Calculated properties

WC predicts that a freestanding sheet of Nb2CS2 has a DOS near E_F (about ±0.4 eV) of 0.298 states/eV per atom. DFT-PBEsol gives YTaSi2 [Pmc21] a DOS near E_F (about ±0.4 eV) of 0.325 states/eV per atom. DFT-PBE gives a Zr-for-Ta substitution (Zr_{Ta}) in ordered Ta0.5Nb0.5W [P2/m, #10] (dopant: Zr, 25%) a DOS near E_F (about ±0.4 eV) of 0.774 states/eV per atom. DFT-PBEsol predicts that C substituting for N (next to 3 Ti and 3 Zr) in ZrTi2Cr2N5 [R3m] (6.67% C) has a DOS near E_F (about ±0.4 eV) of 0.453 states/eV per atom, a spin polarization P close to the Fermi level of 20.89 %, a net spin magnetization integrated over the cell of 14.23 μB and a maximum atom-resolved spin moment of 2.015 μB. DFT-PBEsol predicts that SnGe5 [C2/m] has a DOS near E_F (about ±0.4 eV) of 0.080 states/eV per atom. PBE+D3 gives ordered Mg0.75Zn0.25Se [Pm-3m, #221] (remark: doubtful) a DOS near E_F (about ±0.4 eV) of 0.066 states/eV per atom. PW91 predicts that Zr2CSi [Pmc21, #26] has a DOS near E_F (about ±0.4 eV) of 0.301 states/eV per atom. DFT-r2SCAN gives ordered TiSi0.875Ge0.125 [P2/m, #10] a DOS near E_F (about ±0.4 eV) of 0.545 states/eV per atom. revTPSS predicts that a Zr-for-Hf substitution (Zr_{Hf}) in HfMoN2 [P-6m2, #187] (dopant: Zr, 25%) has a DOS near E_F (about ±0.4 eV) of 0.283 states/eV per atom. rSCAN predicts that an In-for-Pt substitution (In_{Pt}) in SnPt2Se6 [P-3m1, #164] (dopant: In, 25%) has a DOS near E_F (about ±0.4 eV) of 0.252 states/eV per atom. DFT (LDA) predicts that a neutral Ge vacancy (V_{Ge}) (site 1 of 2) in CuGaGe2O6 [R3, #146] (simulation box of 40 atoms) (remark: doubtful) has a DOS near E_F (about ±0.4 eV) of 0.288 states/eV per atom. DFT-PBE gives HfTi2N3 [P-3m1, #164] a DOS near E_F (about ±0.4 eV) of 0.365 states/eV per atom. DFT-r2SCAN gives a Bi-for-Pb substitution (Bi_{Pb}) in Li3Pb [Fm-3m, #225] (substitution level 1/8) a DOS near E_F (about ±0.4 eV) of 0.303 states/eV per atom. DFT-PBEsol predicts that NbTi3Si4 [Pmmm, #47] ((001) biaxial strain ε_∥ = +1%, ordered-cell indexing) has a DOS near E_F (about ±0.4 eV) of 0.610 states/eV per atom. PBE+D3(BJ) gives As substituting for S (site 3 of 3) in HfZrS3Te [P3m1] (8.33% As) a DOS near E_F (about ±0.4 eV) of 0.242 states/eV per atom. DFT-PBEsol gives a Hf-for-Nb substitution (Hf_{Nb}) in TaNbC [P3m1, #156] (substitution level 1/9) a DOS near E_F (about ±0.4 eV) of 0.445 states/eV per atom.